{"compound": "ordered Y3Sc0.5In0.5N4", "space_group": "P2/m, no. 10", "system": "uniaxially strained by -1.6% along [100]", "method": "DFT (r2SCAN)", "hole conductivity effective mass (directional harmonic mean) [m₀]": 0.521, "E_strain [meV atom⁻¹]": 3.407, "uniaxial normal stress (compression negative) [GPa]": -4.713}
{"compound": "SnPb2TeO4Br2", "space_group": "Amm2, no. 38", "system": "(100)-plane biaxial strain: -1.2%", "method": "DFT (PBEsol)", "hole conductivity effective mass (directional harmonic mean) [m₀]": 0.900, "E_strain [meV atom⁻¹]": 1.840, "mean in-plane stress σ_∥ (positive = tensile) [GPa]": -1.290}
{"compound": "YGaO3", "space_group": "P4mm", "method": "TASK", "remark": "doubtful", "hole conductivity effective mass (directional harmonic mean) [m₀]": 1.005}
{"compound": "ordered GeSe0.5Te0.5", "space_group": "Pmn2_1, no. 31", "system": "(010)-plane biaxial strain: +2.4%", "method": "r2SCAN+rVV10", "hole conductivity effective mass (directional harmonic mean) [m₀]": 0.348, "E_strain [meV atom⁻¹]": 6.921, "mean in-plane stress σ_∥ (positive = tensile) [GPa]": 1.774}
{"compound": "SrHOF", "space_group": "P6_3mc, no. 186", "system": "[1-100]–[11-20] shear strain: +3%", "method": "mBJ", "remark": "doubtful", "hole conductivity effective mass (directional harmonic mean) [m₀]": 9.070}
{"compound": "BaP2O4H4", "space_group": "Ccce", "system": "+1% uniaxial strain along [001], other dimensions held", "method": "BLYP+D3(BJ)", "remark": "doubtful: it relaxed to a cell whose proportions differ from the given one's by over 8%", "hole conductivity effective mass (directional harmonic mean) [m₀]": 1.377, "E_strain [meV atom⁻¹]": 0.440, "uniaxial normal stress (compression negative) [GPa]": 0.777}
{"compound": "Pb2CdBeS4", "space_group": "P3m1", "system": "on the lattice of Pb2CdBeSe4", "method": "DFT (r2SCAN)", "hole conductivity effective mass (directional harmonic mean) [m₀]": 1.951}
{"compound": "Pb2Hg4SSe5", "space_group": "P3m1", "method": "SOGGA11", "hole conductivity effective mass (directional harmonic mean) [m₀]": 1.936}